Computed values

## Re1 Te2 (P-1)
AMSET without the carriers' screening of phonons (r2SCAN's bands fitted to HSE06's, with spin-orbit coupling) results
n-type carrier mobility at 600 K computed with AMSET: 22 cm²/(V s)
peak n-type thermoelectric power factor S²σ at 600 K from AMSET: 19.6 μW/(cm K²)
n-type Seebeck coefficient S (10¹⁹ cm⁻³, 600 K, AMSET): -485 μV/K
maximum n-type thermoelectric figure of merit at 600 K for an assumed κ_L: 0.88
AMSET electron mobility along the second-best axis at 600 K: 19 cm²/(V s)
polar optical phonon scattering rate of electrons in the pure crystal at 600 K: 42.5 per ps

## CuAu-ordered AgInS₂
AMSET without the carriers' screening of phonons (r2SCAN's bands fitted to HSE06's, with spin-orbit coupling) results
n-type carrier mobility at 600 K computed with AMSET: 117 cm²/(V s)
peak n-type thermoelectric power factor S²σ at 600 K from AMSET: 4.4 μW/(cm K²)
n-type Seebeck coefficient S (10¹⁹ cm⁻³, 600 K, AMSET): -175 μV/K
maximum n-type thermoelectric figure of merit at 600 K for an assumed κ_L: 0.22
AMSET electron mobility along the second-best axis at 600 K: 122 cm²/(V s)
polar optical phonon scattering rate of electrons in the pure crystal at 600 K: 74.5 per ps

## Be1 Cu2 Ge1 S4 (I-42m)
AMSET without the carriers' screening of phonons (r2SCAN's bands fitted to HSE06's, with spin-orbit coupling) results
n-type carrier mobility at 600 K computed with AMSET: 58 cm²/(V s)
n-type Seebeck coefficient S (10¹⁹ cm⁻³, 600 K, AMSET): -358 μV/K
AMSET electron mobility along the second-best axis at 600 K: 74 cm²/(V s)
polar optical phonon scattering rate of electrons in the pure crystal at 600 K: 52.8 per ps
Fröhlich scattering fraction for electrons in the impurity-free crystal at 600 K: 87 %
electrical conductivity at an electron concentration of 10¹⁹ cm⁻³ and 600 K (AMSET): 60 S/cm

## Ag1 Al1 Se4 Zn2 (I-42m)
AMSET without the carriers' screening of phonons (r2SCAN's bands fitted to HSE06's, with spin-orbit coupling) results
n-type carrier mobility at 600 K computed with AMSET: 137 cm²/(V s)
peak n-type thermoelectric power factor S²σ at 600 K from AMSET: 4.5 μW/(cm K²)
n-type Seebeck coefficient S (10¹⁹ cm⁻³, 600 K, AMSET): -166 μV/K
maximum n-type thermoelectric figure of merit at 600 K for an assumed κ_L: 0.22
AMSET electron mobility along the second-best axis at 600 K: 131 cm²/(V s)
polar optical phonon scattering rate of electrons in the pure crystal at 600 K: 73.4 per ps

## Cd1 Cu2 Se2 Si1 Te2 (Fmm2), temperature: 600, carriers: electrons, doping: 19
AMSET, without screening, in r2SCAN with spin-orbit coupling results
n-type carrier mobility at 600 K computed with AMSET: 196 cm²/(V s)
n-type Seebeck coefficient S (10¹⁹ cm⁻³, 600 K, AMSET): -220 μV/K
peak n-type thermoelectric power factor S²σ at 600 K from AMSET: 11.8 μW/(cm K²)

## CaIn2P2 (P63/mmc)
AMSET without the carriers' screening of phonons (r2SCAN's bands fitted to HSE06's, with spin-orbit coupling) results
n-type carrier mobility at 600 K computed with AMSET: 72 cm²/(V s)
peak n-type thermoelectric power factor S²σ at 600 K from AMSET: 35.2 μW/(cm K²)
n-type Seebeck coefficient S (10¹⁹ cm⁻³, 600 K, AMSET): -331 μV/K
maximum n-type thermoelectric figure of merit at 600 K for an assumed κ_L: 0.72
AMSET electron mobility along the second-best axis at 600 K: 65 cm²/(V s)
polar optical phonon scattering rate of electrons in the pure crystal at 600 K: 71.0 per ps

## Cu2BeSnSe4 (I-4), temperature: 600, carriers: electrons, doping: 19
AMSET, without screening, in r2SCAN with spin-orbit coupling results
n-type carrier mobility at 600 K computed with AMSET: 249 cm²/(V s)
n-type Seebeck coefficient S (10¹⁹ cm⁻³, 600 K, AMSET): -243 μV/K

## Al1 Cu1 S1 Se1 (I2₁2₁2₁)
AMSET without the carriers' screening of phonons (r2SCAN's bands fitted to HSE06's, with spin-orbit coupling) results
n-type carrier mobility at 600 K computed with AMSET: 117 cm²/(V s)
peak n-type thermoelectric power factor S²σ at 600 K from AMSET: 8.3 μW/(cm K²)
n-type Seebeck coefficient S (10¹⁹ cm⁻³, 600 K, AMSET): -222 μV/K
maximum n-type thermoelectric figure of merit at 600 K for an assumed κ_L: 0.31
AMSET electron mobility along the second-best axis at 600 K: 117 cm²/(V s)
polar optical phonon scattering rate of electrons in the pure crystal at 600 K: 53.3 per ps

## InSbSe3 (P21/m)
AMSET without the carriers' screening of phonons (r2SCAN's bands fitted to HSE06's, with spin-orbit coupling) results
n-type carrier mobility at 600 K computed with AMSET: 54 cm²/(V s)
peak n-type thermoelectric power factor S²σ at 600 K from AMSET: 6.3 μW/(cm K²)
n-type Seebeck coefficient S (10¹⁹ cm⁻³, 600 K, AMSET): -251 μV/K
maximum n-type thermoelectric figure of merit at 600 K for an assumed κ_L: 0.31
AMSET electron mobility along the second-best axis at 600 K: 40 cm²/(V s)
polar optical phonon scattering rate of electrons in the pure crystal at 600 K: 125.4 per ps

## Ga1 Li1 S1 Te1 (I2₁2₁2₁)
AMSET without the carriers' screening of phonons (r2SCAN's bands fitted to HSE06's, with spin-orbit coupling) results
n-type carrier mobility at 600 K computed with AMSET: 31 cm²/(V s)
peak n-type thermoelectric power factor S²σ at 600 K from AMSET: 7.7 μW/(cm K²)
n-type Seebeck coefficient S (10¹⁹ cm⁻³, 600 K, AMSET): -308 μV/K
maximum n-type thermoelectric figure of merit at 600 K for an assumed κ_L: 0.33
AMSET electron mobility along the second-best axis at 600 K: 29 cm²/(V s)
polar optical phonon scattering rate of electrons in the pure crystal at 600 K: 116.8 per ps

## Mg3 Se1 Te2 (Cc)
AMSET without the carriers' screening of phonons (r2SCAN's bands fitted to HSE06's, with spin-orbit coupling) results
n-type carrier mobility at 600 K computed with AMSET: 81 cm²/(V s)
peak n-type thermoelectric power factor S²σ at 600 K from AMSET: 5.5 μW/(cm K²)
n-type Seebeck coefficient S (10¹⁹ cm⁻³, 600 K, AMSET): -193 μV/K
maximum n-type thermoelectric figure of merit at 600 K for an assumed κ_L: 0.19
AMSET electron mobility along the second-best axis at 600 K: 79 cm²/(V s)
polar optical phonon scattering rate of electrons in the pure crystal at 600 K: 98.6 per ps

## ordered MgTe₀.₅Se₀.₅ (R3m)
AMSET without the carriers' screening of phonons (r2SCAN's bands fitted to HSE06's, with spin-orbit coupling) results
n-type carrier mobility at 600 K computed with AMSET: 63 cm²/(V s)
peak n-type thermoelectric power factor S²σ at 600 K from AMSET: 3.3 μW/(cm K²)
n-type Seebeck coefficient S (10¹⁹ cm⁻³, 600 K, AMSET): -198 μV/K
maximum n-type thermoelectric figure of merit at 600 K for an assumed κ_L: 0.17
AMSET electron mobility along the second-best axis at 600 K: 63 cm²/(V s)
polar optical phonon scattering rate of electrons in the pure crystal at 600 K: 119.7 per ps

## Au1 K2 P1 (Cmcm)
AMSET without the carriers' screening of phonons (r2SCAN's bands fitted to HSE06's, with spin-orbit coupling) results
n-type carrier mobility at 600 K computed with AMSET: 19 cm²/(V s)
peak n-type thermoelectric power factor S²σ at 600 K from AMSET: 4.1 μW/(cm K²)
n-type Seebeck coefficient S (10¹⁹ cm⁻³, 600 K, AMSET): -290 μV/K
maximum n-type thermoelectric figure of merit at 600 K for an assumed κ_L: 0.20
AMSET electron mobility along the second-best axis at 600 K: 8 cm²/(V s)
polar optical phonon scattering rate of electrons in the pure crystal at 600 K: 257.0 per ps

## Na2 S3 Si1 (Cmc2₁)
AMSET without the carriers' screening of phonons (r2SCAN's bands fitted to HSE06's, with spin-orbit coupling) results
n-type carrier mobility at 600 K computed with AMSET: 3 cm²/(V s)
peak n-type thermoelectric power factor S²σ at 600 K from AMSET: 4.0 μW/(cm K²)
n-type Seebeck coefficient S (10¹⁹ cm⁻³, 600 K, AMSET): -472 μV/K
maximum n-type thermoelectric figure of merit at 600 K for an assumed κ_L: 0.22
AMSET electron mobility along the second-best axis at 600 K: 3 cm²/(V s)
polar optical phonon scattering rate of electrons in the pure crystal at 600 K: 481.1 per ps

## pyrite-type CdSe2 (Pa-3), temperature: 600, carriers: electrons, doping: 19
AMSET, without screening, in r2SCAN with spin-orbit coupling results
n-type carrier mobility at 600 K computed with AMSET: 11 cm²/(V s)
n-type Seebeck coefficient S (10¹⁹ cm⁻³, 600 K, AMSET): -469 μV/K
peak n-type thermoelectric power factor S²σ at 600 K from AMSET: 15.6 μW/(cm K²)

## defect chalcopyrite ZnIn₂Se₄
AMSET without the carriers' screening of phonons (r2SCAN's bands fitted to HSE06's, with spin-orbit coupling) results
n-type carrier mobility at 600 K computed with AMSET: 114 cm²/(V s)
peak n-type thermoelectric power factor S²σ at 600 K from AMSET: 4.2 μW/(cm K²)
n-type Seebeck coefficient S (10¹⁹ cm⁻³, 600 K, AMSET): -170 μV/K
maximum n-type thermoelectric figure of merit at 600 K for an assumed κ_L: 0.21
AMSET electron mobility along the second-best axis at 600 K: 119 cm²/(V s)
polar optical phonon scattering rate of electrons in the pure crystal at 600 K: 84.2 per ps

## AgCuCdSiSe4 (I-4)
AMSET without the carriers' screening of phonons (r2SCAN's bands fitted to HSE06's, with spin-orbit coupling) results
n-type carrier mobility at 600 K computed with AMSET: 173 cm²/(V s)
peak n-type thermoelectric power factor S²σ at 600 K from AMSET: 5.2 μW/(cm K²)
n-type Seebeck coefficient S (10¹⁹ cm⁻³, 600 K, AMSET): -159 μV/K
maximum n-type thermoelectric figure of merit at 600 K for an assumed κ_L: 0.26
AMSET electron mobility along the second-best axis at 600 K: 174 cm²/(V s)
polar optical phonon scattering rate of electrons in the pure crystal at 600 K: 60.4 per ps

## ordered AgInSe₀.₅S₁.₅ (C2)
AMSET without the carriers' screening of phonons (r2SCAN's bands fitted to HSE06's, with spin-orbit coupling) results
n-type carrier mobility at 600 K computed with AMSET: 130 cm²/(V s)
peak n-type thermoelectric power factor S²σ at 600 K from AMSET: 4.5 μW/(cm K²)
n-type Seebeck coefficient S (10¹⁹ cm⁻³, 600 K, AMSET): -168 μV/K
maximum n-type thermoelectric figure of merit at 600 K for an assumed κ_L: 0.22
AMSET electron mobility along the second-best axis at 600 K: 131 cm²/(V s)
polar optical phonon scattering rate of electrons in the pure crystal at 600 K: 72.0 per ps

## Ba2 Ge1 P2 (P2₁/c)
AMSET without the carriers' screening of phonons (r2SCAN's bands fitted to HSE06's, with spin-orbit coupling) results
n-type carrier mobility at 600 K computed with AMSET: 15 cm²/(V s)
peak n-type thermoelectric power factor S²σ at 600 K from AMSET: 9.9 μW/(cm K²)
n-type Seebeck coefficient S (10¹⁹ cm⁻³, 600 K, AMSET): -399 μV/K
maximum n-type thermoelectric figure of merit at 600 K for an assumed κ_L: 0.45
AMSET electron mobility along the second-best axis at 600 K: 17 cm²/(V s)
polar optical phonon scattering rate of electrons in the pure crystal at 600 K: 173.5 per ps

## RbCuHfSe3 (Cmcm), temperature: 600, bands: hse06, carriers: electrons, doping: 19
AMSET without the carriers' screening of phonons (r2SCAN's bands fitted to HSE06's, with spin-orbit coupling) results
n-type carrier mobility at 600 K computed with AMSET: 5 cm²/(V s)
AMSET electron mobility along the second-best axis at 600 K: 1 cm²/(V s)
Fröhlich scattering fraction for electrons in the impurity-free crystal at 600 K: 99 %
polar optical phonon scattering rate of electrons in the pure crystal at 600 K: 594.5 per ps
electron mobility at n = 10¹⁹ cm⁻³ and 600 K (AMSET): 5 cm²/(V s)
electrical conductivity at an electron concentration of 10¹⁹ cm⁻³ and 600 K (AMSET): 8 S/cm

## Mg1 Sb2 (I4₁22), temperature: 600, carriers: electrons, doping: 19
AMSET, without screening, in r2SCAN with spin-orbit coupling results
n-type carrier mobility at 600 K computed with AMSET: 108 cm²/(V s)
n-type Seebeck coefficient S (10¹⁹ cm⁻³, 600 K, AMSET): -377 μV/K
peak n-type thermoelectric power factor S²σ at 600 K from AMSET: 42.3 μW/(cm K²)

## hexagonal GaS
AMSET without the carriers' screening of phonons (r2SCAN's bands fitted to HSE06's, with spin-orbit coupling) results
n-type carrier mobility at 600 K computed with AMSET: 35 cm²/(V s)
peak n-type thermoelectric power factor S²σ at 600 K from AMSET: 23.7 μW/(cm K²)
n-type Seebeck coefficient S (10¹⁹ cm⁻³, 600 K, AMSET): -429 μV/K
maximum n-type thermoelectric figure of merit at 600 K for an assumed κ_L: 0.87
AMSET electron mobility along the second-best axis at 600 K: 37 cm²/(V s)
polar optical phonon scattering rate of electrons in the pure crystal at 600 K: 89.6 per ps

## Al1 Cd1 S1 Sb1 (R3m)
AMSET without the carriers' screening of phonons (r2SCAN's bands fitted to HSE06's, with spin-orbit coupling) results
n-type carrier mobility at 600 K computed with AMSET: 121 cm²/(V s)
peak n-type thermoelectric power factor S²σ at 600 K from AMSET: 6.0 μW/(cm K²)
n-type Seebeck coefficient S (10¹⁹ cm⁻³, 600 K, AMSET): -194 μV/K
maximum n-type thermoelectric figure of merit at 600 K for an assumed κ_L: 0.28
AMSET electron mobility along the second-best axis at 600 K: 107 cm²/(V s)
polar optical phonon scattering rate of electrons in the pure crystal at 600 K: 67.7 per ps

## Ba1 Cu1 La1 Te3 (Pnma)
AMSET without the carriers' screening of phonons (r2SCAN's bands fitted to HSE06's, with spin-orbit coupling) results
n-type carrier mobility at 600 K computed with AMSET: 15 cm²/(V s)
peak n-type thermoelectric power factor S²σ at 600 K from AMSET: 3.6 μW/(cm K²)
n-type Seebeck coefficient S (10¹⁹ cm⁻³, 600 K, AMSET): -306 μV/K
maximum n-type thermoelectric figure of merit at 600 K for an assumed κ_L: 0.19
AMSET electron mobility along the second-best axis at 600 K: 10 cm²/(V s)
polar optical phonon scattering rate of electrons in the pure crystal at 600 K: 234.6 per ps